DFT results

1. In4B2As3P3 (space group P1): r2SCAN (remark: doubtful: it includes the strain energy of another functional's geometry) energy relative to the composition-weighted average of In2BAs3 and In2BP3 in their Imm2 forms -19.96 meV per atom